When an ordered monolayer of the thiol C10H5F17S (R-SH → RS* + ½ H2, R = 1H,1H,2H,2H-perfluorodecyl) on bare Cu(111) (3.64 molecules per nm², 2 per cell) is calculated with optB88-vdW on rev-vdW-DF2 geometries (remark: not checked against measurements; noisy by about 0.05 eV), the Φ_bare is 5.06 eV.

When an ordered monolayer of the carboxylic acid C13H26O2 (R-COOH → RCOO* + ½ H2, R = dodecyl) on pristine Mo(110) (coverage 4.77 molecules nm⁻², 1 per surface cell) is calculated with BEEF-vdW on rev-vdW-DF2 geometries (remark: not checked against measurements), the Φ_bare is 4.79 eV.